DFT results

We ran r2SCAN+rVV10 on LiSi7S (space group P-3m1) and found that its crystallographic density Dx is 2.24 g cm⁻³, its energy relative to competing phases is 34 meV/atom and its E_coh is 4.57 eV per atom.

When Ti2NbIn (space group Fm-3m, #225) is calculated with r2SCAN+rVV10, the crystallographic density Dx is 7.05 g cm⁻³, the energy relative to competing phases is 41 meV/atom, the E_coh is 4.98 eV per atom and the density of states at the Fermi energy is 0.82 per eV per atom.

We ran r2SCAN+rVV10 on Rb2Ge2Si2O7 (space group P-31m) and found that its crystallographic density Dx is 3.98 g cm⁻³, its energy relative to competing phases is 32 meV/atom and its E_coh is 5.40 eV per atom.

We ran DFT-r2SCAN on tetragonal hafnium(IV) oxide and found that its crystallographic density Dx is 10.50 g cm⁻³, its energy relative to competing phases is 48 meV/atom and its E_coh is 7.77 eV per atom. As measured, HfO2 (phase not stated) has a density of 10.108 g/cm³ (X-ray diffraction) and a cohesive energy of 7.815 eV per atom (heats of formation).

When lithium magnesium germanate (space group P2/c, #13) is calculated with DFT-r2SCAN, the crystallographic density Dx is 4.25 g cm⁻³, the energy relative to competing phases is 27 meV/atom and the E_coh is 4.82 eV per atom.

When half-Heusler MgCuSb (space group F-43m) is calculated with r2SCAN+rVV10, the crystallographic density Dx is 5.95 g cm⁻³, the energy relative to competing phases is -55 meV/atom, the E_coh is 3.24 eV per atom and the density of states at the Fermi energy is 0.11 per eV per atom.

When CsScI3 (space group P6_3/mmc, #194) is calculated with DFT-r2SCAN, the crystallographic density Dx is 4.44 g cm⁻³ and the E_coh is 3.23 eV per atom.

When ZnIBr (space group P222_1, #17) is calculated with r2SCAN+rVV10, the crystallographic density Dx is 4.63 g cm⁻³, the energy relative to competing phases is 8 meV/atom and the E_coh is 2.37 eV per atom.